We ran PBE on BaSe (Fm-3m) (on the lattice of BaTe) and found that its VRH shear modulus G is 13.42 GPa, its polycrystalline Young's modulus (Hill) is 30.86 GPa, its elastic constant C11 is 28.37 GPa, its elastic constant C12 is 7.86 GPa and its elastic constant C44 is 16.06 GPa.
We ran r2SCAN+D4 on trigonal Se (P3221) (remark: doubtful: it relaxed to a cell whose proportions differ from the given one's by over 8%) and found that its VRH shear modulus G is 10.24 GPa, its polycrystalline Young's modulus (Hill) is 25.92 GPa, its total energy with respect to the Pm-3m structure is -222.8 meV per atom and its Poisson's ratio (Hill) is 0.266. In the lab, Se (P3221) shows a shear modulus of 6.46 GPa (gray), a Young's modulus of 23.4 GPa (hexagonal, isotropic average of single-crystal elastic constants, ultrasonics) and a Poisson's ratio of 0.27 (from measured elastic constants, ultrasonic).
We ran MACE-MPA-0 (machine-learned potential) on HgCuSTe (P3m1) and found that its VRH shear modulus G is 12.51 GPa, its polycrystalline Young's modulus (Hill) is 34.47 GPa, its elastic constant C11 is 56.37 GPa, its elastic constant C12 is 38.98 GPa, its elastic constant C13 is 37.34 GPa and its elastic constant C33 is 94.45 GPa.
We ran MACE-MPA-0 (machine-learned potential) on Ni2Au3Al3 (P4mm) and found that its VRH shear modulus G is 33.24 GPa, its polycrystalline Young's modulus (Hill) is 91.86 GPa, its elastic constant C11 is 133.7 GPa, its elastic constant C12 is 122.6 GPa, its elastic constant C13 is 109.8 GPa and its elastic constant C33 is 244.6 GPa.